Calculated properties

* GeSi3H, sheet, with F for the outermost H: PBEsol ionisation energy 6.81 eV
* ordered Ga0.8Al0.2As (I-4, no. 82): HSE06@PBE computed lowest direct bandgap 1.442 eV [experiment: Ga0.8Al0.2As (alloy, F-43m): band gap = 1.7 eV (film, host layers of quantum well solar cell)]
* boron nitride (BN) (P-6m2, no. 187), ultrathin sheet, N = 2 layers: rVV10 mean nearest-neighbour distance 1.454 Å, distance between the outermost atomic planes 3.354 Å, average layer spacing d_avg 3.353 Å
* rock salt strontium sulfide (Fm-3m, no. 225): r2SCAN+D3(BJ) computed band gap E_g 2.92 eV [experiment: band gap = 4.3 eV (face-centred cubic)]
* ordered Ga0.6Al0.4P0.4As0.6 (R3m, no. 160), (11-20) slab, t_film = 6.0 Å: PBE mean nearest-neighbour distance 2.415 Å, vertical distance between the film's topmost and bottommost nuclei 4.588 Å, shortest interatomic contact 2.330 Å
* FeB-type YNi, (001) slab, t_film = 10.8 Å: PBEsol E_surf 1.44 J/m^2
* ordered PtSSe0.5Te0.5 (P3m1, no. 156), ultrathin sheet, 1-layer slab: PBE+D3(BJ) formation energy from the elements -0.26 eV per atom
* InAlO3 (R3c), (11-20) surface, 10.4 Å film: PBE+D3 (remark: doubtful: it includes the strain energy of another functional's geometry) E_surf 1.63 J/m^2
* ordered Ge0.5Si0.5O2 (P2_1, no. 4), (001) slab, t_film = 14.0 Å: PBEsol E_surf 1.63 J/m^2
* ordered Mg0.8Zn0.2O (I4/m, no. 87), (110) slab, t_film = 18.9 Å: PBEsol mean nearest-neighbour distance 2.056 Å, vertical distance between the film's topmost and bottommost nuclei 18.09 Å, shortest interatomic contact 1.941 Å
* WMo2 (Cmmm, no. 65), (010) slab, t_film = 6.6 Å: LDA E_surf 3.51 J/m^2
* Nb2O5 (Pmmn): PBEsol formation energy from the elements -2.70 eV per atom [experiment: Nb2O5 (phase not stated): formation enthalpy = -462.96 kcal/mol (298 K)]
* A15 trichromium silicide, neutral Cr-on-Si antisite, supercell size: 32 atoms, chemical potential limit: Si-rich: PET-OMAD-S (machine-learned potential) defect formation energy 2.47 eV
* ordered In0.375Al0.625P (Cm, no. 8), neutral native In interstitial, relative to the pure elements, supercell of 32 atoms: PBE (remark: doubtful: it includes the strain energy of another functional's geometry) defect formation energy 4.96 eV
* MgFeO2 (R-3m, no. 166), (11-20) slab, t_film = 7.4 Å: PBEsol mean nearest-neighbour distance 2.018 Å, vertical distance between the film's topmost and bottommost nuclei 5.834 Å, shortest interatomic contact 1.994 Å
* alpha-dicobalt silicide, (100) slab, t_film = 9.6 Å: r2SCAN net magnetization 0.67 Bohr magnetons per atom